DFT results

Mo₃Mn₅ [#123] / MVS (remark: doubtful) / net spin moment: 1.21 μB/atom